Calculated properties

Formula; Space group; System; Method; Remark; Result
Mg3Au2Zn2; Cmmm; neutral Au-on-Zn antisite, 28-atom cell; DFT (PBEsol); doubtful; density of states within about 0.4 eV of the Fermi energy 0.269 states/eV per atom
monoclinic NbMo₂S₂Se₄; Cm; -; HSE12s; -; density of states within about 0.2 eV of the Fermi energy 0.320 states/eV per atom